Calculations on an adlayer of N(CH3)2 on Al/Cu-terminated θ-CuAl2(101) (1.41 nm² cell) with r2SCAN+rVV10//rev-vdW-DF2 (remark: not checked against measurements; the surface itself rearranges; may be far too high, as forms that rebuild the surface were set aside) yield a ΔE_f per adsorbate at θ = 6.4 nm⁻² (ref. CH4(g), NH3(g), H2(g)) of 1.93 eV.